Computed values

Compound	Symmetry	System	Functional	DOS near EF (about ±0.2 eV) [states/eV per atom]
Ag6 La5 Sr1	-	slab cut parallel to the (010) plane, thickness ≈ 8 Å, indexed as {110} in the underlying cubic cell, Cu substituted for the outermost Ag	vdW-DF-cx	1.038
(110) tetragonal Ga1 In1 Ir2 surface	No. 123	12.6 Å thick	r2SCAN+SOC	0.526